Calculated properties

(110) surface of silicon with every outermost atom terminated by a single hydrogen atom, etch step F2(g) → F (on a further Si and its neighbour Si) + F (on the site's own Si), with the surface's Si-Si parted (the first reaction of F2 near the Si-Si chain bond of (*Si)(*SiH)SiF2; once the site has reacted with 1 HF), 1.25 nm² surface cell / HSE06-D3(BJ)//r2SCAN+rVV10 (remark: its k-points omit Γ, so the gap may be too wide) / theoretical pre-reaction bandgap of the thin slab with surface states 2.49 eV / HOMO level of the slab before the etch step (E_vac = 0) -5.75 eV / E_LUMO − E_vac of the slab before reaction -3.26 eV / theoretical band gap of the thin slab with adsorbed products, including surface states 2.34 eV
α-cristobalite SiO2(101) with a single-silanol density of 4.9 nm⁻², reaction Mg-O-H* + ZnEt2 → Mg-O-ZnEt* + C2H6 (next cycle's ligand exchange; following O-H* + MgCp2 → O-Mg(C5H5)* + CpH and then O-Mg(C5H5)* + H2O → O-Mg(OH)* + CpH; the grafted Mg is bonded to two O and one OH of the surface), 1.63 nm² supercell / HSE06-D3(BJ)//r2SCAN+rVV10 (remark: other bonds change too; the starting surface has a lower form) / theoretical E_gap (thin slab, incl. surface states, TS) 4.87 eV / theoretical E_gap (thin slab, incl. surface states, after reaction, any gas product removed) 5.26 eV / slab HOMO energy vs. vacuum after reaction (any gas-phase product removed) -6.55 eV / vacuum-referenced LUMO level of the slab after the step and desorption of any gaseous product -1.28 eV
clean Si0.5Ge0.5(100)-p(2×2) with buckled dimers, etch step (*Ge)2(*SiCl)GeCl → (*Ge)2GeCl2 + *Si (Cl moving from its neighbour; once the site has reacted with 1 Cl2), 1.22 nm² surface cell / HSE06-D3(BJ)//r2SCAN+rVV10 (remark: its k-points omit Γ, so the gap may be too wide; one random arrangement of the alloy) / theoretical pre-reaction bandgap of the thin slab with surface states 1.05 eV / HOMO level of the slab before the etch step (E_vac = 0) -5.85 eV / E_LUMO − E_vac of the slab before reaction -4.80 eV / theoretical electronic gap of the thin slab model at the TS geometry, counting surface states 1.03 eV
β-Si3N4(0001) with NH2 and NH coverages of 6.0 and 6.0 nm⁻², etch step (*N)2(*NH)Zr(NH2) + HF(g) + H2O(g) → (*N)2(*NH)ZrF + H2O(g) + NH3(g) (HF replacing NH2, with H2O as the proton's relay; Zr in place of the reacting Si atom; the site also has a dative bond to *NH), 1.50 nm² surface cell / HSE06-D3(BJ)//r2SCAN+rVV10 / theoretical pre-reaction bandgap of the thin slab with surface states 4.14 eV / HOMO level of the slab before the etch step (E_vac = 0) -4.87 eV / E_LUMO − E_vac of the slab before reaction -0.73 eV / theoretical gap between the highest occupied and lowest unoccupied levels of the thin slab, surface states included, after the step and loss of any gaseous product 4.34 eV / slab HOMO energy vs. vacuum after reaction, with any gas-phase product removed -5.14 eV / vacuum-referenced energy of the slab's lowest unoccupied state after reaction and desorption of any volatile product -0.80 eV
Ge(111), with one H on each top Ge atom, etch step (*Ge)SiH3 + H2O(g) → *GeH + SiH3(OH)(g) (H2O breaking the last Si-Ge back bond), 1.25 nm² cell / r2SCAN+rVV10 (remark: its k-points omit Γ, so the gap may be too wide) / theoretical pre-reaction bandgap of the thin slab with surface states 1.49 eV / theoretical electronic gap of the thin slab model at the TS geometry, counting surface states 1.44 eV / theoretical gap between the highest occupied and lowest unoccupied levels of the thin slab, surface states included, after the step and loss of any gaseous product 1.49 eV
hydroxylated α-Al2O3(0001) surface with 15.3 nm⁻² of bridging OH, reaction O-H* + Al2Cl6 → O-Al2Cl5* + HCl (first ligand exchange), 1.37 nm² supercell / HSE06-D3(BJ)//r2SCAN+rVV10 / theoretical pre-reaction bandgap of the thin slab with surface states included 5.65 eV / E_HOMO (slab, vs. vacuum, before reaction) -6.32 eV / vacuum-referenced LUMO level of the slab prior to the reaction -0.67 eV / theoretical E_gap (thin slab, incl. surface states, TS) 6.26 eV
clean AlN(10-10), reaction SiH2Cl2(g) → SiH2Cl* + Cl* (dissociative adsorption; SiH2Cl goes to the N atom and Cl to the Al atom) at two bonded surface atoms (bare Al and bare N), 1.23 nm² cell / HSE06-D3(BJ)//r2SCAN+rVV10 (remark: its k-points omit Γ, so the gap may be too wide) / theoretical pre-reaction bandgap of the thin slab with surface states included 4.17 eV / E_HOMO (slab, vs. vacuum, before reaction) -6.33 eV / vacuum-referenced LUMO level of the slab prior to the reaction -2.16 eV
bare (111)-oriented bixbyite In2O3 surface, etch step Br2(g) → Br (on 1 O) + Br (on 2 In) (Br2 breaking its Br-Br bond), 1.78 nm² surface cell / HSE06-D3(BJ)//r2SCAN+rVV10 / theoretical pre-reaction bandgap of the thin slab with surface states 2.35 eV / HOMO level of the slab before the etch step (E_vac = 0) -7.22 eV / E_LUMO − E_vac of the slab before reaction -4.87 eV / theoretical electronic gap of the thin slab model at the TS geometry, counting surface states 2.36 eV / theoretical band gap of the thin slab with adsorbed products, including surface states 2.35 eV